hexagonal zirconium(II) oxide
functional: MS2
density of states within about 0.2 eV of the Fermi energy: 0.029 states/eV per atom

Cu₂Al₂STe₃ (C2)
functional: PET-MAD-S 1.6 (machine-learned potential)
Hill shear modulus: 26.32 GPa
Young's modulus E in the Hill approximation: 68.65 GPa
νH: 0.304
longitudinal sound velocity vl (polycrystalline): 4.332 km/s
transverse sound velocity vt of the polycrystalline aggregate: 2.299 km/s
Debye temperature from elastic constants: 262.2 K

Ge₅Sn₃C₆ (Cm)
functional: r2SCAN
minimum optical phonon frequency ω_min at the Γ point (imaginary modes negative): 40.01 cm^-1

PtPdSe4 (C2/m), +1.5% biaxial strain in the (100) plane
functional: mTASK
density of states within about 0.2 eV of the Fermi energy: 0.272 states/eV per atom

V-Cu compound VCu₂ (Immm)
functional: r2SCAN
density of states within about 0.2 eV of the Fermi energy: 0.566 states/eV per atom
average electron speed at the Fermi level: 2.983 10⁵ m/s
Hill shear modulus: 49.80 GPa
Young's modulus E in the Hill approximation: 137.0 GPa
νH: 0.375
longitudinal sound velocity vl (polycrystalline): 5.505 km/s

yttrium monoaluminate (YAlO₃) (P3m1), (0001) biaxial strain, ε = -1%
functional: r2SCAN
ΔE vs. the undeformed cell: 2.582 meV/atom
avg. in-plane stress (+ = tension): -3.300 GPa

zirconium titanium palladium silicide (ZrTiPd₂Si₄) (P4mm)
functional: BLYP
density of states within about 0.2 eV of the Fermi energy: 0.666 states/eV per atom

Sb₂S₂Se (R3̄m)
functional: r2SCAN+D3(BJ)
a-axis lattice constant: 3.934 Å
unit cell dimension c: 28.21 Å
density ρ: 5.095 g/cc
mean nearest-neighbour (NN) spacing: 2.729 Å
shortest Se–neighbor distance in the first coordination shell: 2.975 Å
maximum distance from Se to its first-shell neighbors: 2.975 Å